Within PBE, a neutral Ge interstitial in GeSi3 [P3m1] (36-atom cell) (remark: doubtful) is found to have a net spin moment of the cell of 0.248 μB and a largest spin moment on one atom of 0.027 μB.
Within r²SCAN+rVV10, Ag incorporated on the Hg sublattice (Ag_{Hg}) (site 3 of 3) in Hg₃CdMgS₅ [Imm2] (16.7% Ag) (remark: doubtful: the moment doesn't fit the electron count, so bands are partly filled on this k-mesh) is found to have a net spin moment of the cell of 0.569 μB and a largest spin moment on one atom of 0.104 μB.
Within r²SCAN+rVV10, Co incorporated on the Ni sublattice (Co_{Ni}) in FeNiSb [R3m] (1 in 8) (remark: doubtful: the moment doesn't fit the electron count, so bands are partly filled on this k-mesh) is found to have a net spin moment of the cell of 0.710 μB and a largest spin moment on one atom of 3.304 μB.
A neutral vacant S site (Va_{S}) (next to 3 Hf) in SnHfS₂Se₂ [P3m1] (24-atom cell) was studied in r2SCAN (remark: doubtful: the moment doesn't fit the electron count, so bands are partly filled on this k-mesh), where its net spin moment of the cell equals 1.607 μB and its largest spin moment on one atom equals 0.227 μB.
A neutral Hg vacancy (site 1 of 3) in Cd3Hg3S2Se4 [P3m1] (36-atom cell) was studied in r2SCAN (remark: doubtful: the moment doesn't fit the electron count, so bands are partly filled on this k-mesh), where its net spin moment of the cell equals 0.888 μB and its largest spin moment on one atom equals 0.116 μB.
S incorporated on the N sublattice (S_{N}) (site 2 of 8) in TiGe₃Si₂N₈ [Pm] (1 in 24) was studied in r2SCAN, where its net spin moment of the cell equals 1 μB and its largest spin moment on one atom equals 0.325 μB.
Within LDA, a neutral Cd vacancy in zinc-blende CdTe [F-43m] (32-atom cell) (remark: doubtful: the moment doesn't fit the electron count, so bands are partly filled on this k-mesh) is found to have a net spin moment of the cell of 0.507 μB and a largest spin moment on one atom of 0.028 μB.
A neutral Ge vacancy (site 2 of 2) in SiGe2N4 [P21/m] (28-atom cell) was studied in r²SCAN+rVV10, where its net spin moment of the cell equals 4 μB and its largest spin moment on one atom equals 0.677 μB.
Au incorporated on the Hg sublattice (Au_{Hg}) in HgPbS₂ [R3m] (1 in 7) was studied in r²SCAN+rVV10, where its net spin moment of the cell equals 1 μB and its largest spin moment on one atom equals 0.196 μB.
A neutral vacant Al site (Va_{Al}) (next to 1 Al and 3 S) in a sheet of Al₂SeS (36-atom cell) was studied in revPBE+D3(BJ), where its net spin moment of the cell equals 1 μB and its largest spin moment on one atom equals 0.096 μB.
Hf incorporated on the Bi sublattice (Hf_{Bi}) in bismuth(V) fluoride (BiF₅) [I4/m] (1 in 4) was studied in PBE+D3(BJ), where its net spin moment of the cell equals 1 μB and its largest spin moment on one atom equals 0.385 μB.
Within r²SCAN+D3(BJ)-ATM, a neutral vacant Mg site (Va_{Mg}) (site 3 of 4) in magnesium monosulfide (MgS) [P6₃mc] (64-atom cell) is found to have a net spin moment of the cell of 2 μB and a largest spin moment on one atom of 0.412 μB.
A neutral vacant As site (Va_{As}) (site 5 of 8) in Ga₅Al₃As₈ [P1] (32-atom cell) was studied in MS2 (remark: doubtful), where its net spin moment of the cell equals 0.444 μB and its largest spin moment on one atom equals 0.058 μB.
Ta incorporated on the Ti sublattice (Ta_{Ti}) in rutile titanium(IV) oxide [P4₂/mnm] (under -1% of biaxial strain in the (001) plane, 12.5% Ta) was studied in PBEsol (remark: doubtful), where its net spin moment of the cell equals 0.338 μB and its largest spin moment on one atom equals 0.042 μB.
Within r2SCAN, a neutral Li interstitial in MgO2 [Pa-3] (24-atom cell) is found to have a net spin moment of the cell of 1 μB and a largest spin moment on one atom of 0.145 μB.
Within PBEsol, a neutral vacant N site (Va_{N}) (site 7 of 8) in Si₅GeN₈ [Pm] (42-atom cell) (remark: doubtful: the moment doesn't fit the electron count, so bands are partly filled on this k-mesh) is found to have a net spin moment of the cell of 0.555 μB and a largest spin moment on one atom of 0.081 μB.